RbCd4P2As (R-3m)
functional: WC
formation energy from the elements: -0.20 eV per atom

WMo4Ge10 (Fmmm, No. 69)
functional: PBEsol
formation energy from the elements: -0.20 eV per atom

Y2HfP3 (I4/mmm)
functional: SevenNet-l3i5 (machine-learned potential)
formation energy from the elements: -1.46 eV per atom

LaPt4CuGa2 (R-3m, No. 166)
functional: r²SCAN+SOC
remark: doubtful: it includes the strain energy of another functional's geometry
formation energy from the elements: -0.75 eV per atom

Sr3CaS4 (Cmmm, No. 65)
functional: LDA
remark: doubtful: it includes the strain energy of another functional's geometry
formation energy from the elements: -2.30 eV per atom

ZrTaAlC (Imm2, No. 44)
functional: SOGGA
remark: doubtful: it includes the strain energy of another functional's geometry
formation energy from the elements: -0.65 eV per atom

La5Lu3Si8O28 (P1, No. 1)
functional: r2SCAN
formation energy from the elements: -3.43 eV per atom

CaRu2CP (Cmcm, No. 63)
functional: r2SCAN
formation energy from the elements: -0.60 eV per atom

CsPdBr3 (C2/c, No. 15)
functional: r2SCAN
formation energy from the elements: -1.21 eV per atom

InGaS2 (P6_3mc, No. 186)
functional: vdW-DF-cx
remark: doubtful: it includes the strain energy of another functional's geometry
formation energy from the elements: -0.67 eV per atom

Ba4Pd8As4BiSb3 (Amm2)
functional: r2SCAN
formation energy from the elements: -0.84 eV per atom

orthorhombic NiSi (Pnma, No. 62)
functional: r2SCAN
formation energy from the elements: -0.48 eV per atom
experiment: formation enthalpy = -20.6 kcal/mol (298 K)

Hf4FeGa (P4/mcc)
functional: HSE06
remark: doubtful: it includes the strain energy of another functional's geometry
formation energy from the elements: -0.08 eV per atom

ScAlO3 perovskite (Pnma, No. 62)
functional: r2SCAN
formation energy from the elements: -3.58 eV per atom

Ta5Nb2C7 (R-3m)
functional: TM
remark: doubtful: it includes the strain energy of another functional's geometry
formation energy from the elements: -0.70 eV per atom

LiGaO2 (I-42d, No. 122)
functional: WC
remark: doubtful: it includes the strain energy of another functional's geometry
formation energy from the elements: -1.96 eV per atom

Hf2RuRh (P4/mmm, No. 123)
functional: vdW-DF3-opt2
formation energy from the elements: -0.83 eV per atom

Si4SOSe6 (Cm)
functional: BEEF-vdW
remark: doubtful: it includes the strain energy of another functional's geometry
formation energy from the elements: -0.69 eV per atom

La2ZnSi (P2_1/m, No. 11)
functional: r2SCAN
formation energy from the elements: -0.58 eV per atom

Ba2Sr4Te5S (P-1, No. 2)
functional: GAM
formation energy from the elements: -1.45 eV per atom

SrMgAu2Ge2 (P-3m1, No. 164)
functional: PET-MAD-S 1.6 (machine-learned potential)
formation energy from the elements: -0.54 eV per atom

Y3AlN4 (Pm-3m)
functional: PET-OMat-S (machine-learned potential)
formation energy from the elements: -1.38 eV per atom

BaCa3Zr2Ti2O12 (R3m, No. 160)
functional: SevenNet-l3i5 (machine-learned potential)
formation energy from the elements: -3.10 eV per atom

SrTcO3 (C2/m)
functional: r²SCAN+D3(BJ)-ATM
formation energy from the elements: -2.31 eV per atom

Sc4C2SSe (P-6m2, No. 187)
functional: MACE-MPA-0 (machine-learned potential)
formation energy from the elements: -1.28 eV per atom

CaMgRu2O6 (P312, No. 149)
functional: MACE-MPA-0 (machine-learned potential)
remark: not the ground state
formation energy from the elements: -1.81 eV per atom

Pb6Te3SeS2 (Pmmm, No. 47)
functional: HSE06
formation energy from the elements: -0.49 eV per atom

LaY6LuSi8 (Cm, No. 8)
functional: mBEEF
formation energy from the elements: -0.80 eV per atom

CoRhAs2S2 (P2_1, No. 4)
functional: PBEsol
formation energy from the elements: -0.62 eV per atom

Hf2PtAu (P2_1/m, No. 11)
functional: r²SCAN-L
remark: doubtful: it includes the strain energy of another functional's geometry
formation energy from the elements: -0.78 eV per atom

V3SeS3 (Cm, No. 8)
functional: r2SCAN
formation energy from the elements: -1.18 eV per atom

Y5NiAu4 (P4/mmm, No. 123)
functional: PET-OMat-S (machine-learned potential)
formation energy from the elements: -0.77 eV per atom